We ran r2SCAN meta-GGA on CrPd6Au5 [P2/m] and found that its 3d-projected electron count per Cr site in the occupied bands is 4.8, its occupied Cr 3d band centre relative to E<sub>F</sub> is -1.60 eV, its 4d-projected electron count per Pd site in the occupied bands is 9.4, its occupied Pd 4d band centre relative to E<sub>F</sub> is -2.23 eV, its 5d-projected electron count per Au site in the occupied bands is 9.7 and its occupied Au 5d band centre relative to E<sub>F</sub> is -4.10 eV.
When Sc<sub>3</sub>CuAg<sub>2</sub> [P4/mmm] is calculated with r2SCAN meta-GGA, the interband ε<sub>2</sub> at 3 eV is 8.0 and the interband ε<sub>2</sub> at 5 eV is 7.0.
We ran r2SCAN meta-GGA on Zr<sub>9</sub>Mo<sub>4</sub>S [P6<sub>3</sub>/mmc] and found that its R(450 nm) is 56 %, its R(550 nm) is 58 %, its R(633 nm) is 58 % and its R(650 nm) is 57 %.
When PaSBr3 [C2/m] is calculated with r²SCAN+rVV10, the density of states effective mass of holes is 4.3 m_0, the effective DOS N<sub>v</sub> (T = 300 K) is 2.2e+20 cm⁻³ and the ΔE(VB1–VB2) is 0.00 eV.
We ran r2SCAN meta-GGA on Pd8SnTe2 [C2/m] and found that its abs. cross section per particle volume (small sphere in water, 400–700 nm) is 20 μm²/μm³ and its abs. cross section per particle volume (small sphere in water, 700–1350 nm) is 4.0 μm²/μm³.
We ran r²SCAN+rVV10 on Cs<sub>3</sub>AgMg<sub>2</sub>Cl<sub>8</sub> [P-3m1] and found that its average Bader volume of Cs is 38.4 Å^3, its average Bader volume of Ag is 19.1 Å^3, its average Bader volume of Mg is 5.9 Å^3 and its average Bader volume of Cl is 35.8 Å^3.
We ran r²SCAN+U+rVV10 on Tl<sub>2</sub>Mn<sub>2</sub>Br<sub>7</sub> [P-1] and found that its energy above the ground-state hull is 86 meV/atom, its D<sub>calc</sub> is 5.31 g cm⁻³ and its formation energy per atom including spin-orbit coupling is -0.950 eV/atom.
We ran r²SCAN+rVV10 on BaAu<sub>2</sub>SnBi [I-4m2] and found that its dip position in the reflection spectrum is 420 nm and its reflectivity at the dip is 40 %.